FeCu₂ (Fmmm, no. 69), (001) in-plane biaxial strain of +1.5% by GAM (remark: not the ground state) -> DOS within ~0.4 eV of EF 1.206 states/eV per atom, largest single-site spin moment (m_max) 2.776 μB